Computed values

Within r²SCAN+rVV10, HfO₂, tetragonal, S.G. P42/nmc (clamped to the polar phase's (101) plane at +1% biaxial strain, in its own lowest orientation) is found to have a mean BEC of Hf of 5.26 e and a mean BEC of O of -2.63 e.